Calculated properties

Mo₂Ta₃C₅ (space group C2/m), niobium-for-tantalum substitution (site 1 of 2), 1 out of 9 | DFT-PBEsol (remark: doubtful: the cells may differ in a second way, such as a distortion that only some of them made, so their differences needn't come from the stated change) | energy of substitution: 0.00 eV
AlSc₃N₄ (space group I4/mmm), lead-for-aluminum substitution, 1 out of 4 | DFT (r2SCAN) | energy of substitution: 5.44 eV